Calculated properties

The removal of one surface atom as H2O(g) on rearranged bare (010)-oriented beta-Ga2O3 surface that has adsorbed 15.3 × 10¹⁴ HCl molecules/cm² (1.37 nm² cell) was studied in HSE06//r2SCAN+rVV10 (remark: not checked against measurements; a rebuilt layer, which a real surface needn't reach; an upper bound), where its removal energy at the easiest site found, with any ligands taken from the surface equals 0.72 eV.